La2Ni3ZnAs4 [P-4m2] by r2SCAN meta-GGA => average atomic basin volume of lanthanum from Bader analysis 20.8 Å3, average atomic basin volume of nickel from Bader analysis 13.5 Å3, average atomic basin volume of zinc from Bader analysis 13.4 Å3, average atomic basin volume of arsenic from Bader analysis 20.3 Å3
Ti10Sn6Sb [P-31m] by r2SCAN meta-GGA => average atomic basin volume of titanium from Bader analysis 12.8 Å3, average atomic basin volume of tin from Bader analysis 28.0 Å3, average atomic basin volume of antimony from Bader analysis 28.0 Å3